compound  space group  functional  remark  N(E) within ~0.4 eV of EF [states/eV per atom]
cubic Cs2KVCl6  Fm-3m  OFR2  doubtful: the average over energy may be far from the value at the Fermi level itself, and can even change the other way  0.414